{"compound": "clean Si(100)-p(2×2) with buckled dimers", "system": "O atom (in C5H7O; bonded to C, and to Si of the surface) of reacted acetylacetone (enol) (split into C5H7O (on Si) and OH (on Si)), coverage 0.85 per nm²", "method": "HSE06 ΔSCF on r²SCAN+rVV10 geometries", "remark": "not checked against measurements; other products may be lower; less sure, as electrons probably drifted into a level that the hole pulls down", "core-level O 1s binding-energy shift (relative to O bonded to C in gaseous Hacac) [eV]": 0.68}
{"compound": "amorphous HfO2 and amorphous SiO2 between TiN(001) electrodes with 1.7 more O per nm²", "system": "O atom (bonded to 2 Si at 1.59 to 1.64 Å with an angle of 143°; 3.4 Å into the amorphous SiO2 from the electrode's outer plane) in a stack", "method": "r²SCAN ΔSCF", "remark": "atoms' shifts narrowly missed their lab check; one small model of the interface; the shift's zero is unsure by a few tenths of an eV; includes this model's interface dipole", "core-level O 1s binding-energy shift (relative to the mean line 3 to 5.5 Å from the metal in the amorphous HfO2) [eV]": 1.16}
{"compound": "amorphous Al2O3 on amorphous In3GaZn2O8", "system": "O atom (bonded to 1 H at 0.98 Å, 1 Zn at 2.13 Å and 2 In at 2.20 to 2.32 Å; bonded to the added H; 7.3 Å into the amorphous In3GaZn2O8 from the interface) at an O vacancy with added 2 H (charge +4; 5.7 Å into the amorphous In3GaZn2O8 from the interface) in a stack", "method": "r²SCAN ΔSCF on HSE06 geometries", "remark": "atoms' shifts narrowly missed their lab check; one small model of the interface; includes a wider rearrangement of the stack; the passivant doesn't stay bonded at the defect; the defect has rebonded away from its first site", "core-level O 1s binding-energy shift (relative to the mean line inside the amorphous In3GaZn2O8 without the defect) [eV]": 2.06}
{"compound": "amorphous In-Ga-Zn-O (In:Ga:Zn = 1:3:6)", "system": "O atom (neighbours Ga at 1.84 Å (which has 4 O), Zn at 2.04 Å (4 O), Zn at 2.06 Å (4 O), In at 2.20 Å (6 O); 3.68 Å from the defect) at an O vacancy (charge +2; the missing O was bonded to 2 In, 1 Ga and 1 Zn; nearest metals In at 2.0 Å, Zn at 2.2 Å, Ga at 2.3 Å, In at 2.7 Å and Zn at 3.3 Å)", "method": "r²SCAN ΔSCF", "remark": "not checked against measurements; a learned potential made the glass; includes a lasting rearrangement of the glass; without the cell's charged background, about 0.2 eV higher per unit of positive charge", "core-level O 1s binding-energy shift (relative to its element's mean in the defect-free film) [eV]": 0.28}
{"compound": "low quartz (silicon dioxide)", "system": "H_{i}–Zr_{Si} complex, charge +1, atom: O with 1 H at 0.99 Å, 1 Si at 1.70 Å and 1 Zr at 2.13 Å, 1.0 Å from the defect", "method": "r²SCAN ΔSCF", "remark": "such values missed their lab check", "core-level O 1s binding-energy shift (relative to the perfect crystal) [eV]": 2.85, "initial-state part of the O 1s shift (relative to the perfect crystal) [eV]": 2.93, "final-state (screening) part of the O 1s shift (relative to the perfect crystal) [eV]": -0.08}
{"compound": "SiO2 on Si(001)", "system": "O atom (bonded to 2 Si at 1.60 Å with an angle of 152°; 3.9 Å from the defect's centre; 2.6 Å into the amorphous SiO2 from the interface) at an O vacancy (charge 0; 3.9 Å into the amorphous SiO2 from the interface) in a stack", "method": "HSE06 ΔSCF", "remark": "atoms' shifts narrowly missed their lab check; one small model of the interface", "core-level O 1s binding-energy shift (relative to the mean line inside the amorphous SiO2 without the defect) [eV]": -0.35}
{"compound": "bare (111) surface of cubic bixbyite In2O3", "system": "O atom (in C5H7O2; bonded to C, and to In of the surface; one of 2 alike) of reacted acetylacetone (enol) (split into C5H7O2 (on In) and H (on O)), coverage 0.56 per nm²", "method": "PBEsol ΔSCF on r²SCAN+rVV10 geometries", "remark": "not checked against measurements; other products may be lower", "core-level O 1s binding-energy shift (relative to O bonded to C in gaseous Hacac) [eV]": -0.57}
{"compound": "a-HfO2/a-InGaZn4O7 stack", "system": "O atom (bonded to 1 H at 0.97 Å, 2 Zn at 2.10 to 2.12 Å and 1 Hf at 2.25 Å; bonded to the added H; 1.3 Å into the amorphous InGaZn4O7 from the interface) at an O vacancy with added 2 H (charge +4; 1.2 Å into the amorphous InGaZn4O7 from the interface) in a stack", "method": "HSE06 ΔSCF", "remark": "atoms' shifts narrowly missed their lab check; one small model of the interface; includes a wider rearrangement of the stack; the passivant doesn't stay bonded at the defect", "core-level O 1s binding-energy shift (relative to the same atom without the defect) [eV]": 2.95}
{"compound": "TiN(001)/a-Al2O3/TiN(001) MIM structure with 5.2 added oxygen atoms per nm²", "system": "O atom (bonded to 4 Al at 1.82 to 2.14 Å; 4.6 Å from the defect's centre; 4.0 Å into the amorphous Al2O3 from the electrode's outer plane) at an O vacancy (1.9 Å into the amorphous Al2O3 from the electrode's outer plane) in a stack", "method": "PBEsol ΔSCF on r²SCAN geometries", "remark": "atoms' shifts narrowly missed their lab check; one small model of the interface; the stack has a lower, rebuilt form", "core-level O 1s binding-energy shift (relative to the same atom without the defect) [eV]": 1.10, "initial-state part of the O 1s shift (relative to the same atom without the defect) [eV]": 1.19, "final-state (screening) part of the O 1s shift (relative to the same atom without the defect) [eV]": -0.09}
{"compound": "amorphous In-Ga oxide (In:Ga = 2:1)", "system": "O atom (of a hydroxyl; neighbours Ga at 1.94 Å (which has 5 O), In at 2.33 Å (6 O), In at 2.62 Å (4 O); H at 1.012 Å; 1.01 Å from the defect) at interstitial H (charge -1; as a hydroxyl; nearest metals Ga at 2.4 Å, In at 2.5 Å, Ga at 2.6 Å, In at 2.6 Å and In at 2.7 Å)", "method": "HSE06 ΔSCF on r²SCAN geometries", "remark": "a learned potential made the glass; metals trap two of the electrons, and in HSE06 such forms are almost never as stable as charge +1; without the cell's charged background, about 0.2 eV higher per unit of positive charge", "core-level O 1s binding-energy shift (relative to its element's mean in the defect-free film) [eV]": 0.46}
{"compound": "amorphous InGaZnO4 with a low mass density of 4.75 g cm⁻³", "system": "O atom (neighbours Ga at 1.84 Å (which has 4 O), Zn at 1.88 Å (3 O), Ga at 1.98 Å (3 O); 3.1 Å from the defect) at an O vacancy (charge 0; the missing O was bonded to 1 Ga and 2 Zn; nearest metals Ga at 1.5 Å, Zn at 1.7 Å, Zn at 2.8 Å, In at 3.1 Å and Ga at 3.6 Å)", "method": "HSE06 ΔSCF on r²SCAN geometries", "remark": "not checked against measurements; a learned potential made the glass", "core-level O 1s binding-energy shift (relative to its element's mean in the defect-free film) [eV]": 0.67}
{"compound": "alpha-germanium", "system": "O_{i}–N_{Ge} complex, at the measured lattice, charge +1, atom: O with 2 Ge at 1.76 to 1.82 Å, part of the defect", "method": "HSE06 ΔSCF on r²SCAN geometries", "remark": "such values missed their lab check; one k-point can split like atoms by about 0.3 eV", "core-level O 1s binding-energy shift (relative to interstitial O at charge 0) [eV]": 0.47}